DFT results

Within r²SCAN, LuRh3C(111) (Pm-3m) is found to have a surface energy of 1.99 J/m².
Within r2SCAN+U, iron(II) oxide(111) (C2/c) is found to have a surface energy of 0.87 J/m².
Nb2PtTe6(10-11) (P-31m) was studied in r2SCAN+rVV10 (remark: perhaps lowered by a distortion), where its surface energy equals 0.29 J/m².
The (13-3) surface of Al5Sb3Te3 (Cm) was studied in r2SCAN+rVV10 (remark: may be polar), where its surface energy equals 0.69 J/m².